{"compound": "calcium palladium tin germanide (Ca₂Pd₂Sn₃Ge)", "space_group": "Cm", "method": "PET-MAD-S 1.6 (machine-learned potential)", "bulk modulus [GPa]": 64}
{"compound": "intermetallic MgAu₂Al", "space_group": "I4/mmm", "method": "r2SCAN", "density [g/cm³]": 11.13, "mean distance to the nearest neighbour [Å]": 2.785, "mean distance from Mg to its 12 nearest neighbours [Å]": 2.922, "mean distance from Au to its 12 nearest neighbours [Å]": 2.922}
{"compound": "titanium cobalt germanide (TiCoGe)", "space_group": "Pnma", "system": "Ga_Ge, sublattice concentration 1/8", "method": "HSE06", "density of states within about 0.4 eV of the Fermi level [states/eV per atom]": 0.434}
{"compound": "NbCo5", "space_group": "Cmmm", "system": "(100) surface, 5.3 Å film", "method": "HSE06", "computed band gap [eV]": 0.00}